DFT results

| Crystal | Space group | System | Method | Result |
|---|---|---|---|---|
| MnFeAu4Ga2 | P4/mmm | - | DFT-PBEsol | DOS within ~0.2 eV of EF 0.605 states/eV per atom; spin polarization near the Fermi level -52.49 %; largest atomic spin magnetic moment 3.736 μB; magnetocrystalline anisotropy K per atom (K > 0 for an easy axis) -0.129 meV per atom; uniaxial magnetocrystalline anisotropy constant Ku (positive for easy axis) -1.331 MJ/m³; mL (most magnetic element) -0.006 μB |
| Ca4ZnCu5In2 | Amm2, #38 | at the lattice parameters of Ca4ZnCu5Al2 | HISS | calculated energy band gap 0.0 eV |
| Sc2AgCu2 | I4/mmm | - | DFT-HSE06 | volume per atom 17 Å³/atom |
| C2H6Br5SeTa | Cmc21 | +1.6% biaxial strain in the (100) plane, other dimensions held | optB88-vdW | calculated energy band gap 2.0 eV |